Computed values

Within r2SCAN, monoclinic ordered Ba0.5Sr0.25Ca0.25O (P2/m, monoclinic) is found to have a directionally averaged hole effective mass (harmonic mean) of 1.120 mₑ.

orthorhombic ordered Na0.8K0.2I (Immm, orthorhombic) was studied in mTASK, where its directionally averaged hole effective mass (harmonic mean) equals 1.258 mₑ.

CsBaBr3 (I4/mcm) was studied in r2SCAN (remark: doubtful), where its directionally averaged hole effective mass (harmonic mean) equals 1.928 mₑ.

rhombohedral Au3TaS3Te (R3m, rhombohedral) was studied in BEEF-vdW, where its directionally averaged hole effective mass (harmonic mean) equals 0.577 mₑ.

Within r2SCAN, tetragonal ordered Mg0.25Hg0.5Zn0.25Se (P-42m, tetragonal) is found to have a directionally averaged hole effective mass (harmonic mean) of 0.190 mₑ.

CdZn4Te5 (R3m) was studied in r2SCAN, where its directionally averaged hole effective mass (harmonic mean) equals 0.316 mₑ.

Within r2SCAN, orthorhombic ordered In0.25Al0.75P0.5Sb0.25As0.25 (Amm2, orthorhombic) is found to have a directionally averaged hole effective mass (harmonic mean) of 0.224 mₑ, a maximum phonon frequency at Γ (simulation cell) of 387.3 cm^-1 and a ΔE_mix vs. Amm2 InAl3P2As2 and Amm2 InAl3P2Sb2 of 32.57 meV/atom.

Within r2SCAN, rhombohedral ordered Ga0.8Al0.2As0.2P0.8 (R3m, rhombohedral) is found to have a directionally averaged hole effective mass (harmonic mean) of 0.246 mₑ.

Within TASK, monoclinic KTlLi3I5 (Cm, monoclinic) is found to have a directionally averaged hole effective mass (harmonic mean) of 2.173 mₑ.

Within PBEsol, hexagonal RbY2TlTe4 (P-6m2, hexagonal) is found to have a directionally averaged hole effective mass (harmonic mean) of 0.445 mₑ, a modulus of rigidity (Hill average) of 18.54 GPa, an aggregate Young's modulus Y (VRH) of 46.74 GPa, a second-order elastic constant C11 of 53.35 GPa and a second-order elastic constant C12 of 20.41 GPa.

monoclinic Ga2AlSbAs2 (Cm, monoclinic) was studied in r2SCAN, where its directionally averaged hole effective mass (harmonic mean) equals 0.150 mₑ.

monoclinic Sb2TlO4F (C2/m, monoclinic) was studied in r2SCAN, where its directionally averaged hole effective mass (harmonic mean) equals 0.845 mₑ.

Within EV93, monoclinic ordered Cd0.75Zn0.25Se0.75Te0.25 (Pm, monoclinic) is found to have a directionally averaged hole effective mass (harmonic mean) of 0.311 mₑ.

Within r2SCAN, trigonal LiInTe2 (P-3m1, trigonal) is found to have a directionally averaged hole effective mass (harmonic mean) of 0.370 mₑ.

Within r²SCAN+D3(BJ), tetragonal Zn2SnTe4 (I-4, tetragonal) is found to have a directionally averaged hole effective mass (harmonic mean) of 0.217 mₑ.

LiTiRuBi (F-43m) was studied in AM05, where its directionally averaged hole effective mass (harmonic mean) equals 0.767 mₑ.

Within PBEsol, tetragonal Mg2CuInS4 (I-42m, tetragonal) (remark: doubtful) is found to have a directionally averaged hole effective mass (harmonic mean) of 0.590 mₑ.

tetragonal ordered Mg0.2Zn0.8S0.2Te0.8 (I-4, tetragonal) was studied in HLE16, where its directionally averaged hole effective mass (harmonic mean) equals 0.472 mₑ.

monoclinic Si2SeS2 (Cc, monoclinic) was studied in LDA+SOC, where its directionally averaged hole effective mass (harmonic mean) equals 1.017 mₑ.

rhombohedral ordered Sc0.25Ga0.25Al0.5N (R3m, rhombohedral) was studied in SOGGA, where its directionally averaged hole effective mass (harmonic mean) equals 0.752 mₑ, its modulus of rigidity (Hill average) equals 52.57 GPa, its aggregate Young's modulus Y (VRH) equals 143.8 GPa, its second-order elastic constant C11 equals 314.7 GPa and its second-order elastic constant C12 equals 124.4 GPa.

SrInAs (P3m1) was studied in MVS, where its directionally averaged hole effective mass (harmonic mean) equals 0.200 mₑ.

Within PBEsol, monoclinic CsScS2 (C2/c, monoclinic) is found to have a directionally averaged hole effective mass (harmonic mean) of 1.451 mₑ.

Within r²SCAN+D3(BJ), Ga2Se2S3 (C2/m) is found to have a directionally averaged hole effective mass (harmonic mean) of 0.365 mₑ and a maximum phonon frequency at Γ (simulation cell) of 362.2 cm^-1.

Within PBEsol, YSbO4 (P21/c) is found to have a directionally averaged hole effective mass (harmonic mean) of 2.499 mₑ, a modulus of rigidity (Hill average) of 76.15 GPa, an aggregate Young's modulus Y (VRH) of 197.2 GPa, a Poisson's ratio νH in the Hill approximation of 0.294 and a longitudinal wave speed cL in a polycrystal of 6.690 km s⁻¹.